r2SCAN+SOC predicts that Sn₂P₂S₆ (R3̄, no. 148) has a hole-band spin splitting of 0.00 meV, a VB spin-splitting coefficient α of 0.00 eV Å, a spin-splitting energy ΔE (CB) of 0.00 meV and a spin-splitting parameter α of the conduction band of 0.00 eV Å.